First-principles data

Within r²SCAN, an O atom (bonded to 1 In and 2 Ga; 3.12 Å from the defect) at an O vacancy (charge 0; the missing O was bonded to 4 In; nearest metals In at 1.8 Å, In at 2.1 Å, In at 2.3 Å, In at 2.7 Å and Ga at 3.7 Å) in amorphous oxide of In and Ga in the atomic ratio 2:1 (remark: not checked against measurements; a learned potential made the glass; with the core hole its sign may differ) is found to have an initial-state ΔBE(O 1s) vs. the O mean in the defect-free film of 0.43 eV and a defect-induced initial-state shift in the O 1s binding energy of the same atom of -0.09 eV.
An O atom (bonded to 2 In and 1 Zn; 2.40 Å from the defect) at an O vacancy (charge +2; the missing O was bonded to 2 In and 1 Ga; nearest metals In at 2.1 Å, In at 2.4 Å, Ga at 2.8 Å, Ga at 3.1 Å and Zn at 3.3 Å) in amorphous InGaZnO_x (In/Ga/Zn molar ratio 2/3/1) was studied in r²SCAN (remark: not checked against measurements; a learned potential made the glass; includes a lasting rearrangement of the glass; without the cell's charged background, about 0.2 eV higher per unit of positive charge; with the core hole its sign may differ), where its initial-state ΔBE(O 1s) vs. the O mean in the defect-free film equals 0.33 eV and its defect-induced initial-state shift in the O 1s binding energy of the same atom equals 0.62 eV.
An O atom (bonded to 4 Zn; 3.31 Å from the defect) at an O vacancy (charge 0; the missing O was bonded to 4 Zn; nearest metals Zn at 1.5 Å, Zn at 1.5 Å, Zn at 1.9 Å, Zn at 2.4 Å and Zn at 3.4 Å) in amorphous oxide of Ga and Zn in the atomic ratio 1:5 was studied in r²SCAN (remark: not checked against measurements; a learned potential made the glass; with the core hole its sign may differ), where its initial-state ΔBE(O 1s) vs. the O mean in the defect-free film equals 0.10 eV and its defect-induced initial-state shift in the O 1s binding energy of the same atom equals 0.15 eV.
Within r²SCAN, an O atom (bonded to 2 Ga and 1 Zn; 2.82 Å from the defect) at an O vacancy holding one H (charge +1; as H on metal; the missing O was bonded to 3 Ga; nearest metals Ga at 1.8 Å, Ga at 1.9 Å, Ga at 2.5 Å, Zn at 3.4 Å and Zn at 3.6 Å) in amorphous Ga-Zn oxide (Ga:Zn = 1:2) (remark: not checked against measurements; a learned potential made the glass; includes a lasting rearrangement of the glass; without the cell's charged background, about 0.2 eV higher per unit of positive charge; with the core hole its sign may differ) is found to have an initial-state ΔBE(O 1s) vs. the O mean in the defect-free film of 0.53 eV and a defect-induced initial-state shift in the O 1s binding energy of the same atom of 0.00 eV.
An O atom (bonded to 2 In and 2 Zn; 3.99 Å from the defect) at an O vacancy holding one H (charge -1; as H on metal; the missing O was bonded to 2 Ga and 2 Zn; nearest metals Ga at 1.6 Å, Zn at 1.7 Å, Zn at 2.0 Å, Ga at 2.5 Å and Zn at 3.4 Å) in a-InGaZnO4 cooled at a rate of 3 × 10¹² K/s was studied in r²SCAN (remark: not checked against measurements; a learned potential made the glass; it may ionize in a larger cell; metals trap two of the electrons, and in HSE06 such forms are almost never as stable as charge +1; without the cell's charged background, about 0.2 eV higher per unit of positive charge; with the core hole its sign may differ), where its initial-state ΔBE(O 1s) vs. the O mean in the defect-free film equals -0.85 eV and its defect-induced initial-state shift in the O 1s binding energy of the same atom equals -0.25 eV.
Within r²SCAN, an O atom (bonded to 2 In and 2 Zn; 3.49 Å from the defect) at an O vacancy with one H 2.9 Å away (charge -1; as H on metal; the missing O was bonded to 1 Ga and 3 Zn; the metals nearest to the vacant site are Zn at 1.7 Å, Ga at 1.7 Å, Zn at 1.7 Å, Zn at 2.6 Å and Zn at 2.9 Å) in amorphous InGaZnO_x (In/Ga/Zn molar ratio 1/3/6) (remark: not checked against measurements; a learned potential made the glass; metals trap two of the electrons, and in HSE06 such forms are almost never as stable as charge +1; without the cell's charged background, about 0.2 eV higher per unit of positive charge; with the core hole its sign may differ) is found to have an initial-state ΔBE(O 1s) vs. the O mean in the defect-free film of 0.08 eV and a defect-induced initial-state shift in the O 1s binding energy of the same atom of -0.10 eV.
An O atom (bonded to 1 In and 2 Ga; 3.66 Å from the defect) at an O vacancy (charge 0; the missing O was bonded to 4 In; nearest metals In at 1.8 Å, In at 2.0 Å, In at 2.4 Å, In at 2.6 Å and In at 3.3 Å) in amorphous oxide of In and Ga in the atomic ratio 3:1 was studied in r²SCAN (remark: not checked against measurements; a learned potential made the glass; it may ionize in a larger cell; with the core hole its sign may differ), where its initial-state ΔBE(O 1s) vs. the O mean in the defect-free film equals -0.10 eV and its defect-induced initial-state shift in the O 1s binding energy of the same atom equals -0.11 eV.
An O atom (bonded to 2 Ga and 1 Zn; 2.29 Å from the defect) at interstitial H (charge -1; as H on metal; nearest metals Ga at 1.6 Å, Zn at 1.8 Å, Ga at 2.9 Å, Ga at 3.2 Å and In at 3.4 Å) in amorphous InGaZnO_x (In/Ga/Zn molar ratio 3/2/1) was studied in r²SCAN (remark: not checked against measurements; a learned potential made the glass; usually not the lowest form at this charge; without the cell's charged background, about 0.2 eV higher per unit of positive charge; with the core hole its sign may differ), where its initial-state ΔBE(O 1s) vs. the O mean in the defect-free film equals 0.05 eV and its defect-induced initial-state shift in the O 1s binding energy of the same atom equals -0.24 eV.
An O atom (bonded to 2 In and 2 Zn; 2.42 Å from the defect) at an O vacancy (charge +2; the missing O was bonded to 2 In and 2 Zn; nearest metals In at 2.2 Å, Zn at 2.2 Å, In at 2.4 Å, Zn at 2.5 Å and Zn at 3.2 Å) in amorphous oxide of In and Zn in the atomic ratio 1:5 was studied in r²SCAN (remark: not checked against measurements; a learned potential made the glass; the structure isn't a minimum in HSE06; without the cell's charged background, about 0.2 eV higher per unit of positive charge; with the core hole its sign may differ), where its initial-state ΔBE(O 1s) vs. the O mean in the defect-free film equals 0.26 eV and its defect-induced initial-state shift in the O 1s binding energy of the same atom equals 0.52 eV.
An O atom (bonded to 4 Zn; 3.06 Å from the defect) at interstitial H (charge -1; as H on metal; nearest metals Zn at 1.6 Å, In at 1.9 Å, Zn at 2.4 Å, Zn at 3.1 Å and Zn at 3.4 Å) in amorphous In-Zn oxide (In:Zn = 1:3) was studied in r²SCAN (remark: not checked against measurements; a learned potential made the glass; usually not the lowest form at this charge; without the cell's charged background, about 0.2 eV higher per unit of positive charge; with the core hole its sign may differ), where its initial-state ΔBE(O 1s) vs. the O mean in the defect-free film equals 0.05 eV and its defect-induced initial-state shift in the O 1s binding energy of the same atom equals 0.09 eV.
An O atom (bonded to 1 Ga and 2 Zn; 3.13 Å from the defect) at interstitial H (charge -1; as H on metal; nearest metals Zn at 1.7 Å, Zn at 1.7 Å, Ga at 2.6 Å, Ga at 3.0 Å and Zn at 3.4 Å) in amorphous oxide of Ga and Zn in the atomic ratio 1:1 was studied in r²SCAN (remark: not checked against measurements; a learned potential made the glass; the structure isn't a minimum in HSE06; usually not the lowest form at this charge; without the cell's charged background, about 0.2 eV higher per unit of positive charge; with the core hole its sign may differ), where its initial-state ΔBE(O 1s) vs. the O mean in the defect-free film equals -0.35 eV and its defect-induced initial-state shift in the O 1s binding energy of the same atom equals 0.02 eV.
An O atom (bonded to 3 In and 1 Zn; 2.51 Å from the defect) at an O vacancy holding two H (charge 0; as two H on metals; the missing O was bonded to 1 In, 1 Ga and 2 Zn; nearest metals Ga at 1.6 Å, Zn at 1.9 Å, In at 2.5 Å, Zn at 2.7 Å and Zn at 3.4 Å) in amorphous In-Ga-Zn oxide (In:Ga:Zn = 4:2:3) was studied in r²SCAN (remark: not checked against measurements; a learned potential made the glass; with the core hole its sign may differ), where its initial-state ΔBE(O 1s) vs. the O mean in the defect-free film equals 0.38 eV and its defect-induced initial-state shift in the O 1s binding energy of the same atom equals -0.13 eV.